Calculated properties

Crystal	System	Functional	Remark	Ligand uptake energy (negative = exothermic) [eV]
HfF4 (amorphous)	reaction HfCl* + F* + SiCl4(g) → HfCl2* + SiFCl3(g) at a top Hf atom (originally bonded to 6 F), A = 1.39 nm² per surface cell	HSE06-D3(BJ)//r²SCAN+rVV10	not checked against measurements; one site of one small amorphous model	-0.29
fluorinated monoclinic HfO2(-111), with 18.3 F per nm²	reaction Hf* + F* + SiBr4(g) → HfBr* + SiFBr3(g) at a top Hf atom (originally bonded to already come out onto the surface, 6.3 Å from its site, and has 6 F), in a rebuilt form of the surface, 1.31 nm² cell	HSE06-D3(BJ)//r²SCAN+rVV10	not checked against measurements; the surface has many rebuilt forms, and lower ones may exist; the surface is metastable, as it has a lower form	-0.51
AlOF (amorphous)	reaction Al* + F* + HCl(g) → AlCl* + HF(g) at a top Al atom (originally bonded to 4 F and 2 O), rebuilt surface, 1.39 nm² simulation cell	RPBE//r²SCAN+rVV10	not checked against measurements; one site of one small amorphous model	0.43
pristine CaO(100) surface	reaction Ca* + Hhfac(g) → Ca(hfac)* + H* (on O) at a top Ca atom (originally bonded to 5 O), A = 1.37 nm² per surface cell	r²SCAN+rVV10	not checked against measurements	-3.15
β-ZrF4(100)	reaction Zr(CH3)2* + F* + Al(CH3)3(g) → Zr(CH3)3* + AlF(CH3)2(g) at a top Zr atom (originally bonded to 6 F), 1.54 nm² cell	HSE06-D3(BJ)//r²SCAN+rVV10	not checked against measurements	0.93
surface-fluorinated bixbyite In2O3(111) (F coverage: 3.4 atoms/nm²)	reaction In(NH3)* + NH3(g) → In(NH3)2* at a top In atom (originally bonded to 3 O and 3 F), A = 1.78 nm² per surface cell	HSE06-D3(BJ)//r²SCAN+rVV10	not checked against measurements; a state may be metastable	0.95
(100)-oriented AgCl surface	reaction Ag* + SMe2(g) → Ag(SMe2)* at a top Ag atom (originally bonded to 4 Cl), A = 1.81 nm² per surface cell	RPBE//r²SCAN+rVV10	not checked against measurements; the whole slab distorted, so it may not be the real surface	-0.06
fluorinated rutile SnO2(110) (9.3 F/nm²)	reaction Sn(acac)* + F* + Sn(acac)2(g) → Sn(acac)2* + SnF(acac)(g) at a top Sn atom (originally bonded to 5 O and 1 F), A = 1.29 nm² per surface cell	r²SCAN+rVV10	not checked against measurements; a state may be metastable; sensitive to the slab's thickness	0.75
fluorinated monoclinic ZrO2(-111) surface at a F coverage of 18.0 nm⁻²	reaction ZrBr2* + F* + SiBr4(g) → ZrBr3* + SiFBr3(g) at a top Zr atom (originally bonded to already come out onto the surface, 6.4 Å from its site, and has 6 F), rebuilt surface, 1.33 nm² simulation cell	rev-vdW-DF2//r²SCAN+rVV10	not checked against measurements; a state may be metastable; the surface has many rebuilt forms, and lower ones may exist; the surface is metastable, as it has a lower form	-0.22
clean (010) facet of β-Ga2O3	reaction Ga(tfac)2* + Htfac(g) → Ga(tfac)3* + H* (on O) (tfac = trifluoroacetylacetonate) at a top Ga atom (originally bonded to 3 O), A = 1.37 nm² per surface cell	r²SCAN+rVV10	not checked against measurements; a state may be metastable; crowded by its periodic images; the surface is metastable, as it has a lower form	-2.32
fluorinated w-ZnO(10-10) (11.9 F/nm²)	reaction Zn(C2H5)* + F* + Zn(C2H5)2(g) → Zn(C2H5)2* + ZnF(C2H5)(g) at a top Zn atom (originally bonded to 4 F and 1 O), A = 1.34 nm² per surface cell	r²SCAN+rVV10	not checked against measurements; a state may be metastable; the surface is metastable, as it has a lower form	0.46
AlF3 (amorphous)	reaction Al(C2H5)2* + F* + Zn(C2H5)2(g) → Al(C2H5)3* + ZnF(C2H5)(g) at a top Al atom (originally bonded to 5 F), A = 1.39 nm² per surface cell	RPBE//r²SCAN+rVV10	not checked against measurements; a state may be metastable; one site of one small amorphous model	2.10
CoCl2(10-14) with a single CoCl2 unit added	reaction Co* + Cl* + CH4(g) → Co(CH3)* + HCl(g) at the added Co atom (originally bonded to 4 Cl), A = 1.49 nm² per surface cell	HSE06-D3(BJ)//r²SCAN+rVV10	not checked against measurements; another spin state is close in energy	1.84
amorphous Al2O3 surface with an F coverage of 7.2 nm⁻²	reaction AlI* + F* + HI(g) → AlI2* + HF(g) at a top Al atom (originally bonded to 2 O and 2 F), A = 1.11 nm² per surface cell	HSE06-D3(BJ)//r²SCAN+rVV10	not checked against measurements; a state may be metastable; one patch of a glass that a learned potential made; the surface is metastable, as it has a lower form	0.21
(010)-oriented YF3 surface	reaction Y(acac)2* + F* + Hacac(g) → Y(acac)3* + HF(g) at a top Y atom (originally bonded to 8 F), A = 1.66 nm² per surface cell	rev-vdW-DF2//r²SCAN+rVV10	not checked against measurements; a state may be metastable	0.65
Cu(111) with an adatom	reaction Cu(acac)* + Hacac(g) → Cu(acac)2* + 0.5 H2(g) at the added Cu atom (originally bonded to 3 Cu), 1.37 nm² cell	RPBE//r²SCAN+rVV10	not checked against measurements; crowded by its periodic images	1.51